bare monoclinic HfO2(001), C atom (bonded to 3 H and Ga, and to Hf of the surface) of intact adsorbed GaMe3, coverage 0.95 per nm²; PBEsol ΔSCF on r2SCAN+rVV10 geometries (remark: not checked against measurements; the surface is metastable, as it has a lower form); C 1s CLS (ref.: C bonded to 3 H and Ga in GaMe3 gas) -0.63 eV
α-cristobalite SiO2(101) with 4.9 single silanols per nm², C atom (in C10H10LaO3; bonded to H and 2 C; C-C 1.38 to 1.42 Å) of the adsorbed product of the step O-La(C5H5)2* + O3 → O-La(C5H5)(C5H5O3)* (earlier: LaCp3 binds at O-H and loses Cp as CpH), coverage 0.61 per nm²; HSE06 ΔSCF on r2SCAN+rVV10 geometries (remark: not checked against measurements; the product may have lower forms; less sure, as electrons probably drifted into a level that the hole pulls down); core-level C 1s binding-energy shift (relative to C bonded to H, 2 C and La in gaseous LaCp3) 0.40 eV
SiO2 on 4H-SiC(11-20), C atom (bonded to 1 C at 1.53 Å and 3 Si at 1.94 to 1.99 Å; 1.7 Å from the defect's centre; 5.4 Å into the 4H-SiC from the interface) at a Si vacancy (charge +2; 5.3 Å into the 4H-SiC from the interface) in a stack; PBEsol ΔSCF on HSE06 geometries (remark: atoms' shifts narrowly missed their lab check; one small model of the interface; atoms move off their sites); C 1s binding energy shift with respect to the average in the interior of defect-free 4H-SiC 1.56 eV; C 1s initial-state shift with respect to the average binding energy in the interior of the 4H-SiC without the defect 1.76 eV; screening term in ΔE_B(C 1s), with the mean line inside the defect-free 4H-SiC taken as zero -0.20 eV